{"formula": "bare α-Al2O3(0001)", "case": "surface Al atom (bonded to 3 O, and to C of the adsorbate; 0.3 Å above the adsorbate-free surface's top heavy atom) beside the adsorbed product of the step CCTBA → CO* + C11H10Co2O5* (CCTBA dissociates at its Co-C bond), coverage 0.73 per nm²", "xc": "r2SCAN+rVV10", "remark": "the product may have lower forms", "shortest bond length Al-O [Å]": 1.70, "longest bond length Al-O [Å]": 1.71, "bond length Al-C (to the adsorbate) [Å]": 2.13}